First-principles data

ωB97M-V/SMD//B3LYP-D4 with no outer waters gives the aqueous conversion of [CoF2(OH)(H2O)3] (octahedral, singlet) to [CoF2(OH)(H2O)3] (octahedral, quintet) (remark: not checked against measurements; a closed shell was kept, though an open one is lower) a standard-state Gibbs free energy change (25 °C) of -4.2 kJ/mol.
ωB97M-V/SMD//B3LYP-D4 with no outer waters gives the aqueous conversion of [La(C3H2O4)(H2O)8]⁺ (capped square antiprismatic, singlet, ligand bound by 1 carboxyl O) to [La(C3H2O4)(H2O)7]⁺ (square antiprismatic, singlet, ligand bound by 1 carboxyl O) (balanced by liquid water; ligand, in any protonation state: malonate) (remark: not checked against measurements) a standard-state Gibbs free energy change (25 °C) of -4.0 kJ/mol.